First-principles data

Ni3Al in Pm-3m, L12 structure, in shear on (111) along [-1-12], other stresses relaxed by PBEsol -> d(Ni–Al) of the most stretched bond at shear strain γ = 0% 2.490 Å, d(Ni–Al) of the most stretched bond at shear strain γ = 1.4% 2.498 Å, d(Ni–Al) of the most stretched bond at shear strain γ = 3.5% 2.510 Å, d(Ni–Al) of the most stretched bond at shear strain γ = 7% 2.534 Å, d(Ni–Al) of the most stretched bond at shear strain γ = 10.5% 2.563 Å, d(Ni–Al) of the most stretched bond at shear strain γ = 14% 2.598 Å